Formula, Space group, System, Theory, Remark, Result
ZnSiP₂, "P4̄m2, no. 115", -, r²SCAN, -, total magnetic moment per atom 0.00 μ_B/atom
Sr5Sn2O9, P42/mnm, (111) surface, r²SCAN, -, specific surface energy 1.11 J/m2
CsIr4Ga2Si2, I4/mmm, -, r2SCAN+rVV10, -, total magnetic moment per atom 0.00 μ_B/atom
ScGeSe₃, "R3̄, no. 148", -, r2SCAN+rVV10, -, bulk modulus B0 32 GPa
B5As3S3, Cc, -, r2SCAN+rVV10, -, total magnetic moment per atom 0.00 μ_B/atom
Sr₁₆Bi₈Sc₇RhO₄₈, "P1̄, no. 2", -, r2SCANh, -, enthalpy of formation -2.57 eV atom⁻¹
sodalite-type Ca₄Al₆O₁₃, -, -, "r2SCAN+rVV10, averaged at 300 K", or more, direction-averaged hole mass 50.00 mₑ
melilite-type Ca₂ZnGe₂O₇, -, -, HSE, -, theoretical electronic band gap 4.92 eV
Nd₁₀SiO₄(AsO₄)₉, "I4̄, no. 82", -, r²SCAN, 4f moments left out; the magnetic order is undecided, maximum local magnetic moment 0.18 Bohr magnetons; modulus of the electron spin polarization P(EF) 100 %
FrRu₂P₂, "I4/mmm, no. 139", -, r²SCAN, -, enthalpy of formation -0.70 eV atom⁻¹
Y₄Te₅, "I4/m, no. 87", -, r²SCAN, -, shear modulus G 31 GPa; Young's modulus E 76 GPa
Sr8O7, Fm-3m, -, HSE, -, theoretical electronic band gap 1.07 eV
Mo₄CrGe₃ (1 1 0), "I4/mcm, no. 140", -, r²SCAN, -, specific surface energy 1.77 J/m2
AgIn₈GaAl₆O₂₄, "P3m1, no. 156", -, r2SCANh, -, total magnetic moment per atom 0.00 μ_B/atom
ordered TiFe₂Sn₀.₅Si₀.₅ (1 0 3), "P4/mmm, no. 123", -, r²SCAN, -, specific surface energy 2.24 J/m2
ordered Ga₀.₅Al₀.₅Sb, "Pmn2₁, no. 31", -, r2SCAN+rVV10, -, bulk modulus B0 57 GPa